First-principles data

At the RPBE//rev-vdW-DF2 level, the reaction Mo(PhMe)* → Mo* + PhMe* on Mo(110) (remark: this method puts whole depositions too far uphill) shows a ΔrE for separately adsorbed species of -0.22 eV.

At the HISS + one-dimensional multiphonon theory with HSE06 coupling level, an oxygen–indium divacancy (VO–VIn) in indium gallium zinc oxide (InGaZnO4) (P2/m) (In and O sites in an ordered cation arrangement, the In site with 6 O neighbours (mean distance 2.19 Å), the O site with 3 In + 1 Zn (mean distance 2.12 Å), net moment of 1 μB in charge state 0 and 0 μB in charge state -1) (remark: from an extrapolated curve; near or past the s-wave limit, so it only shows fast capture; such values missed their lab check badly, and real capture can be far faster) shows a σp (direct multiphonon, 300 K, q = -1) of 4.7e-14 cm².